Calculated properties

| compound | space group | system | theory | computed E_g [eV] | measured |
|---|---|---|---|---|---|
| orthorhombic LiSrP | Pnma, no. 62 | - | evGW@r2SCAN | 2.32 | - |
| tetragonal Ag2HgGeSe4 (100) | I-42m, no. 121 | t_film = 8.8 Å | HSE | 1.07 | - |
| Co3Si2 | P-3m1 | - | GGA-PBEsol | 0.00 | - |
| TiS2I2 | P-1 | sheet, 2 layers | r²SCAN | 1.05 | - |
| rhombohedral cobalt(II) selenide | R-3m, no. 166 | two-dimensional crystal, layer count 4 | DFT-LDA | 0.00 | - |
| IrIn | C2/m | (010) surface, 6.7 Å film | DFT-LDA | 0.00 | - |
| tetragonal barium chromate (110) | I41/amd, no. 141 | t_film = 5.6 Å | SCAN+rVV10 | 3.21 | bulk BaCrO4 (Pnma): band gap = 2.63 eV |
| monoclinic SrTcO3 | C2/m, no. 12 | - | BLYP | 0.46 | - |